Calculated properties

We ran r²SCAN+rVV10 on Na2ReP2 [Ibam] and found that its calculated density is 4.51 g/cm³, its formation energy ΔE$_{cp}$ relative to the most competing phases is 25 meV/atom, its cohesive energy per atom is 3.90 eV per atom and its density of states at the Fermi energy is 0.57 per eV per atom.
When RhI$_{2}$Cl [C2/m, #12] is calculated with r²SCAN+rVV10, the magnetic moment is 0.00 μB/atom.
Experimentally, ZrTiO4 (Pbcn) has a static permittivity of 43.1 (ceramic, cation-disordered, at 8.25 GHz). When ZrTiO$_{4}$ [P2/c, #13] is calculated with r2SCAN meta-GGA, the static relative permittivity is 28.6.
We ran r²SCAN+rVV10 on TlPd$_{2}$S$_{3}$ [R$\bar{3}$m, #166] and found that its formation energy from the elements is -0.44 eV per atom.
We ran DFT (PBEsol) on AgS$_{2}$ [Pa$\bar{3}$, #205] and found that its superconducting coherence length in the clean limit is 173 nm, its λ$_{ep}$⟨(ħω)²⟩ is 252 meV², its relative width of the superconducting gap distribution on the Fermi surface is 23 %, its intrinsic London penetration depth is 55 nm and its logarithmic average phonon frequency ω$_{log}$ is 14.7 meV.
We ran r2SCAN meta-GGA on LiCdSn4 [P4/mmm] and found that its magnetic moment is 0.00 μB/atom.
We ran HSE06 hybrid DFT on RhAsSe [P2$_{1}$3, #198] and found that its calculated bandgap energy is 1.53 eV.
When Tl2In [I4/mmm] is calculated with r2SCAN meta-GGA, the calculated density is 10.04 g/cm³, the formation energy ΔE$_{cp}$ relative to the most competing phases is 18 meV/atom, the cohesive energy per atom is 2.18 eV per atom and the density of states at the Fermi energy is 0.41 per eV per atom.